{"compound": "a-SiO2 (1.4 free OH nm⁻²)", "system": "etch step (*O)2SiF2 + HF(g) + HF(g) → (*O)SiF3 + *OH + HF(g) (HF breaking the Si-O back bond, with a second HF as the proton's relay; once the site has reacted with 1 HF), at the Si that starts bonded to F at 1.58, F at 1.58, O at 1.59 and O at 1.61 Å, whose 1.59 Å bond breaks, 1.45 nm² cell", "method": "HSE06-D3(BJ)//r2SCAN+rVV10 with a ωB97M-V cluster correction", "remark": "r2SCAN+rVV10 missed its lab check on barriers; one patch of a glass that a learned potential made; one site of one small amorphous model; other bonds change too; the surface is metastable, as it has a lower form", "activation barrier (from the adsorbed state) [eV]": 1.38, "transition-state energy (relative to the separated reactants) [eV]": 0.45}